ordered Cs0.5Li0.5Au in I-42d, no. 122 was studied in HSE06, where its computed band gap equals 1.83 eV.
Li7AsO2 in Fd-3m, no. 227 was studied in r2SCAN, where its formation energy equals -1.38 eV/atom.
Within r2SCAN, Mn3Fe4 in I4/mmm, no. 139 is found to have a formation energy of 0.06 eV/atom.
Cu2Be2GeO5 in P2_1/m, no. 11 was studied in r²SCAN+rVV10, where its formation energy equals -1.88 eV/atom.